Calculations on orthorhombic CuSn4 (space group Ccce, orthorhombic) with hybrid DFT (HSE06) yield an electronic DOS in a window of about ±0.4 eV centered on the Fermi energy of 0.379 states/eV per atom and a highest zone-center phonon frequency of the computed cell of 153.5 cm-1.
Calculations on the (001) surface of Ca2BiF (space group P21/c) (3.4 Å film) with DFT (PBEsol) yield an E_vac − E_VBM of 3.68 eV.
Calculations on tetragonal Co2PtNi (space group I4/mmm, tetragonal) with WC yield an electronic DOS in a window of about ±0.2 eV centered on the Fermi energy of 1.107 states/eV per atom, an average Fermi velocity of 3.073 10⁵ m/s, a spin polarisation near the Fermi level of -69.96 % and a maximum site-projected spin moment of 1.783 Bohr magnetons.
With SOGGA, we obtain for a neutral Pb-on-Zr antisite in PbZrO3 (space group Imma) (30-atom cell, from the pure elements) (remark: doubtful: it includes the strain energy of another functional's geometry) an energy of formation of 7.71 eV.
With PET-MAD-S 1.6 (machine-learned potential), we obtain for the Vac_Si^0 defect in tetragonal YPd5Si (space group P4/mmm, tetragonal) (28-atom cell, from the pure elements) an energy of formation of 3.28 eV.
With B3PW91, we obtain for a neutral F interstitial in NaGaGeO4 (space group I-4) (35-atom cell) a calculated widest DOS gap near the Fermi level EF of 3.184 eV, a calculated energy separation between the highest filled and lowest empty states of 3.184 eV, a net spin magnetisation per cell of 1 Bohr magnetons and a maximum site-projected spin moment of 0.624 Bohr magnetons.
Calculations on hexagonal Zr12C6As2PSe3 (space group P-62m, hexagonal) with SevenNet-0 (machine-learned potential) yield an aggregate shear-wave velocity VS of 3.267 km s⁻¹ and a Debye temperature ΘD from the average sound velocity of 425.9 K.
With PET-OMAD-S (machine-learned potential), we obtain for the (110) surface of tetragonal TiTa2NbC4 (space group P4mm, tetragonal) (6.6 Å film) an E_surf of 1.73 J m⁻².
Calculations on CuGa2PSeS (space group C2221) with PET-OMAD-S (machine-learned potential) yield a polycrystalline shear modulus in the Voigt-Reuss-Hill approximation of 34.81 GPa, a VRH-averaged elastic modulus E of 90.69 GPa, a highest zone-center phonon frequency of the computed cell of 361.8 cm-1, an energy of mixing ΔE_mix (reference states: CuGa2PSe2 and CuGa2PS2, both in space group I-4m2) of -0.463 meV per atom, a ν (Hill average) of 0.303 and a vL (polycrystal) of 5.062 km s⁻¹.
Calculations on the (110) surface of SrV3O8 (space group C2/m) (4.7 Å film) with hybrid DFT (HSE06) yield an E_vac − E_VBM of 7.74 eV.
With DFT (r2SCAN), we obtain for the Sr_i^0 defect in orthorhombic Sr2AuZn3 (space group Fmmm, orthorhombic) (36-atom cell, from the pure elements) an energy of formation of 2.51 eV.
With PET-OMat-S (machine-learned potential), we obtain for the (11-20) surface of trigonal PbSn2Se2Te (space group P3m1, trigonal) (6.5 Å film) an E_surf of 0.34 J m⁻².
With PET-OMat-S (machine-learned potential), we obtain for monoclinic Zr4Ru3PtGe4 (space group Pm, monoclinic) a polycrystalline shear modulus in the Voigt-Reuss-Hill approximation of 64.99 GPa, a VRH-averaged elastic modulus E of 172.3 GPa, a highest zone-center phonon frequency of the computed cell of 277.0 cm-1, an energy of mixing ΔE_mix (reference states: ZrRuGe and ZrPtGe, both in space group Pnma) of 0.765 meV per atom, a ν (Hill average) of 0.325 and a vL (polycrystal) of 5.187 km s⁻¹.
With DFT (r2SCAN), we obtain for orthorhombic Hf3NbC4 (space group Cmmm, orthorhombic) a cell parameter a of 6.504 angstrom, a b of 9.182 angstrom and a c lattice constant of 3.250 angstrom.
Calculations on the Se_Hg^0 defect (site 2 of 2) in monoclinic ordered Hg0.4Zn0.6Se (space group Cm, monoclinic) (30-atom cell) with r2SCANh yield a calculated widest DOS gap near the Fermi level EF of 1.363 eV and a calculated energy separation between the highest filled and lowest empty states of 1.363 eV.
Calculations on the Mg_Ag defect in tetragonal La5Ag2Sb (space group I4/mcm, tetragonal) (1 in 8) with DFT (r2SCAN) yield an electronic DOS in a window of about ±0.4 eV centered on the Fermi energy of 1.187 states/eV per atom.
Calculations on the Cd_i^0 defect in Sr2PbO4-type Cd2SnO4 (28-atom cell, from the pure elements) with DFT (PBEsol) yield an energy of formation of 3.85 eV.
Calculations on tetragonal Ti2Bi (space group I4/mmm, tetragonal) with hybrid DFT (HSE06) yield an electronic DOS in a window of about ±0.2 eV centered on the Fermi energy of 0.702 states/eV per atom.
Calculations on rhombohedral Zn4SSe2Te (space group R3m, rhombohedral) with r2SCAN+D3(BJ) yield a formation enthalpy of -0.76 eV atom⁻¹.
Calculations on a neutral Br interstitial in Ba4PtPdBr2 (space group P2/m) (32-atom cell, from the pure elements) with hybrid DFT (HSE06) (remark: doubtful: it includes the strain energy of another functional's geometry) yield an energy of formation of -2.20 eV.
Calculations on the Ag_Ru defect in cubic Mo3Ru (space group Pm-3n, cubic) (1 in 8) with DFT (LDA) yield an electronic DOS in a window of about ±0.4 eV centered on the Fermi energy of 1.077 states/eV per atom.
With PET-OMAD-S (machine-learned potential), we obtain for the Ga_Al defect in tetragonal NbCo3Al2 (space group P4/mmm, tetragonal) (1 in 8) an energy of substitution of 0.49 eV.
Calculations on the As_S defect in orthorhombic CsLiFeS2 (space group Cmme, orthorhombic) (1 in 12) with hybrid DFT (HSE06) (remark: doubtful: the cells may be in different spin or electronic states, so their differences needn't come from the stated change) yield an energy of substitution of 1.69 eV.
Calculations on the Bi_Te defect in orthorhombic PbTe (space group Cmcm, orthorhombic) (1 in 16) with optB88-vdW (remark: doubtful: it includes the strain energy of another functional's geometry) yield an energy of substitution of 1.30 eV.
Calculations on the La_Rh^0 defect in hexagonal La2RhSi3 (space group P6/mmm, hexagonal) (24-atom cell) with hybrid DFT (HSE06) yield an electronic DOS in a window of about ±0.4 eV centered on the Fermi energy of 0.367 states/eV per atom.
Calculations on trigonal InSbSSe2 (space group P3m1, trigonal) with PET-OMat-S+D3(BJ) (machine-learned potential) yield a lowest optical-branch frequency at the BZ center (negative for an imaginary mode) of 36.28 cm-1.
Calculations on the (11-20) surface of YScAsTe (space group R3m) (6.0 Å film) with DFT (LDA) (remark: doubtful: it includes the strain energy of another functional's geometry) yield an E_surf of 1.22 J m⁻².
With DFT (PBEsol), we obtain for the Ni_Si defect in cubic Co2ZnSi (space group Fm-3m, cubic) (1 in 8) a cell parameter a of 5.556 angstrom, an avg. dopant–NN distance (8 neighbors) of 2.464 angstrom and a relative change in volume per atom of 0.032 %.
With DFT (r2SCAN), we obtain for a neutral Ca interstitial in Ca2MgPd3Sb4 (space group P-4m2) (30-atom cell) an electronic DOS in a window of about ±0.4 eV centered on the Fermi energy of 0.305 states/eV per atom.
With hybrid DFT (HSE06), we obtain for the (11-20) surface of rhombohedral Au2Cu3InSn6 (space group R-3, rhombohedral) (3.7 Å film) a calculated E_gap of 0.00 eV.
Calculations on the Cl_Se defect (6-fold site) in rhombohedral As8Se3 (space group R-3m, rhombohedral) (1 in 12) with rVV10 yield an energy of substitution of -0.37 eV.
Calculations on the O_N defect (site 2 of 8) in monoclinic ordered In0.25Al0.75N (space group Pm, monoclinic) (1 in 16) with r2SCAN+D4 yield a net spin magnetisation per cell of 0.926 Bohr magnetons and a maximum site-projected spin moment of 0.110 Bohr magnetons.